DFT results

Crystal & System & Method & Remark & Result \\
\hline
t-phase (P42/nmc) ZrO$_{2}$(100) capacitor with shorted top and bottom Pt(110) electrodes & 8 cation planes thick, clamped to the polar phase's lattice, pseudocubic indices, fourfold axis in the plane along the polar phase's long axis, fcc Pt strained to fit the film, abrupt single-domain model, at the narrower of its two interfaces & r2SCAN+rVV10 & not checked against measurements; the electrode is strained by up to 5.3%; an electrode reconstructed & d(outermost film cations–first electrode plane) 2.61 Å; first-layer buckling of the electrode 0.79 Å; Bader charge summed over the near half of the electrode, per interface area -0.53 e/nm²; average net Bader charge of the outermost O in the film -1.15 e; maximum height of the film's O atoms above its outermost cation plane 1.14 Å \\
short-circuited ZrB$_{2}$(0001)/Pca2_1-ZrO$_{2}$(001)/ZrB$_{2}$(0001) heterostructure with each electrode terminated by its Zr plane & 8 cation planes thick, AlB2-type ZrB2 strained to fit the film, abrupt single-domain model, polarization counted from cubic fluorite, at the interface that the polarization points away from & r2SCAN+rVV10 & not checked against measurements; the film became distorted at an interface & d(outermost film cations–first electrode plane) 2.98 Å; first-layer buckling of the electrode 0.14 Å; Bader charge summed over the near half of the electrode, per interface area 5.92 e/nm²; average net Bader charge of the outermost O in the film -1.41 e; maximum height of the film's O atoms above its outermost cation plane 1.66 Å \\
shorted thin-film capacitor of wurtzite-structured Al$_{0.86}$Sc$_{0.14}$N(0001) with N-terminated TaN(111) as top and bottom electrodes & thickness: 8 cation planes, alloy ordering: zigzag chains of the minority cation, electrodes: B1 TaN strained to the film, model: abrupt, single-domain, interface: the one P points away from & r2SCAN+rVV10 & not checked against measurements; an electrode reconstructed & d(outermost film cations–first electrode plane) 3.27 Å; first-layer buckling of the electrode 0.58 Å; Bader charge summed over the near half of the electrode, per interface area 2.68 e/nm²; average net Bader charge of the outermost N in the film -2.13 e; maximum height of the film's N atoms above its outermost cation plane 0.78 Å \\
shorted capacitor of wurtzite Al0.67Sc0.33N (0001) on Mo(110) and under Ru(0001) & 8 cation planes thick, ordered alloy with zigzag chains of the rarer cation, bcc Mo and hcp Ru strained to fit the film, abrupt single-domain model, polarized toward the top interface, at the interface that the polarization points toward & r2SCAN+rVV10 & not checked against measurements & d(outermost film cations–first electrode plane) 2.39 Å; first-layer buckling of the electrode 0.28 Å; Bader charge summed over the near half of the electrode, per interface area -4.22 e/nm²; average net Bader charge of the outermost N in the film -2.19 e; maximum height of the film's N atoms above its outermost cation plane -0.42 Å \\